First-principles data

compound & space group & theory & energy separation between the two highest valence bands [eV] \\
\hline
Sr2ScAlO5 & No. 36 & DFT (r2SCAN) & 0.05 \\
Cs2TbHoS4 & No. 164 & r2SCAN+rVV10 & 0.00 \\
CdI2-type hafnium diselenide & - & r2SCAN+rVV10 & 0.00 \\
C11H13N5O4S & No. 2 & r2SCAN+rVV10 & 0.17 \\
KNaMoO2F4 & No. 129 & DFT (r2SCAN) & 0.00 \\
RaCdOTe & No. 186 & r2SCAN+rVV10 & 0.00 \\
Rb2AgInF6 & No. 225 & DFT (r2SCAN) & 0.00 \\
Sn6NbOF15 & No. 9 & DFT (r2SCAN) & 0.10 \\
Sr4CaS5 & I4/mmm & r2SCAN+rVV10 & 0.00 \\
Ag8TiS6 & No. 31 & DFT (r2SCAN) & 0.00 \\
C2H8BrN & No. 15 & r2SCAN+rVV10 & 0.00 \\
AgAsO3 & C2/c & DFT (r2SCAN) & 0.00 \\
ordered K1.5Na0.5ZrO3 & No. 12 & DFT (r2SCAN) & 0.01 \\
Ag2GeTeO6 & No. 163 & DFT (r2SCAN) & 0.00 \\
Al3Si2O7(OH)3 & No. 2 & DFT (r2SCAN) & 0.00 \\
Ac(SeO4)Cl & C2/m & DFT (r2SCAN) & 0.22 \\
Cs2KSc3F12 & No. 166 & DFT (r2SCAN) & 0.00 \\
Rb2Tl3Br5 & No. 12 & r2SCAN+rVV10 & 0.02 \\
Cs2Ag2PbBr6 & No. 12 & r2SCAN+rVV10 & 0.39 \\
Rb2HgCl4 & No. 11 & r2SCAN+rVV10 & 0.00 \\
CaIrF5 & C2/c & DFT (r2SCAN) & 0.09 \\
Ba2NdSbO6 & No. 225 & DFT (r2SCAN) & 0.00 \\
SnNb(PO4)3 & No. 161 & DFT (r2SCAN) & 0.04 \\
CaGa2TeO6 & No. 15 & DFT (r2SCAN) & 0.00 \\
C10H15N3O4 & No. 7 & r2SCAN+rVV10 & 0.00 \\
SiO2 & Cmce & DFT (r2SCAN) & 0.00 \\
Pd2OCl2 (palladium(II) oxychloride) & No. 141 & DFT (r2SCAN) & 0.00 \\
Mg3PN & No. 62 & DFT (r2SCAN) & 0.01 \\
SrIn2Te2Se2 & No. 66 & r2SCAN+rVV10 & 0.00 \\
SrAg2SiSe4 & I222 & r2SCAN+rVV10 & 1.70 \\
La3NS3 & No. 62 & DFT (r2SCAN) & 0.00 \\
KAgBeCl4 & P21/m & r2SCAN+rVV10 & 0.00 \\